PBEsol gives a 2D sheet of HfSn2Te4SSe an average nearest-neighbour interatomic distance of 2.729 angstrom, a thickness d from the bottommost to the topmost atom of 3.625 angstrom, a lattice constant a of 3.758 angstrom, a b-axis lattice constant of 21.27 angstrom, an avg. distance from S to its 3 NNs of 2.617 angstrom and an avg. distance from Te to its 3 NNs of 2.934 angstrom. PBEsol predicts that the Mg2ZnSi2 (001) surface (space group No. 13) (16.7 Å slab) has an average nearest-neighbour interatomic distance of 2.557 angstrom, a geometric slab thickness excluding atomic radii of 15.79 angstrom and a min. internuclear distance of 2.393 angstrom. rev-vdW-DF2 predicts that a 2D sheet of Pt2SSe3 (space group No. 6) (layer count 2) has an average nearest-neighbour interatomic distance of 2.470 angstrom, a thickness d from the bottommost to the topmost atom of 7.861 angstrom and an avg. interlayer spacing of 5.140 angstrom. PBEsol predicts that the TiSnSe4 (110) surface (space group No. 74) (7.8 Å slab) has an average nearest-neighbour interatomic distance of 2.513 angstrom, a geometric slab thickness excluding atomic radii of 6.012 angstrom and a min. internuclear distance of 2.415 angstrom. PBEsol gives the GeO2 (100) surface (space group No. 96) (7.5 Å slab) an average nearest-neighbour interatomic distance of 1.765 angstrom, a geometric slab thickness excluding atomic radii of 4.925 angstrom and a min. internuclear distance of 1.755 angstrom. PBE gives the (001) surface of monoclinic HfO2 (space group P21/c) (10.5 Å film) (remark: doubtful: the cells may differ in a second way, such as a distortion that only some of them made, so their differences needn't come from the stated change) an average nearest-neighbour interatomic distance of 2.008 angstrom, a geometric slab thickness excluding atomic radii of 10.02 angstrom and a min. internuclear distance of 1.979 angstrom. PBEsol predicts that the Ti2HgSn (110) surface (space group No. 47) (4.8 Å slab) has an average nearest-neighbour interatomic distance of 2.706 angstrom, a geometric slab thickness excluding atomic radii of 3.514 angstrom and a min. internuclear distance of 2.541 angstrom. PBEsol gives the Cd2SSe (11-20) surface (space group No. 156) (4.2 Å slab) an average nearest-neighbour interatomic distance of 2.474 angstrom, a geometric slab thickness excluding atomic radii of 2.710 angstrom and a min. internuclear distance of 2.441 angstrom.